Simulation summary

crystal, space group, case, functional, electronic density of states near the Fermi level (within about 0.2 eV) [states/eV per atom]
orthorhombic PtBeSe3, Cmcm, external pressure of 4 GPa, r2SCAN+rVV10, 0.184
hexagonal dinickel germanide (Ni2Ge), P6_3/mmc, external pressure of 6 GPa, DFT-PBE, 0.604